Simulation summary

Crystal & Space group & Theory & Heat of formation [eV/atom] \\
\hline
La2ZnTiO6 & Fm-3m, no. 225 & r²SCAN & -3.18 \\
ZrIr4Pt2Al3 & P4/mmm, no. 123 & r²SCAN & -1.01 \\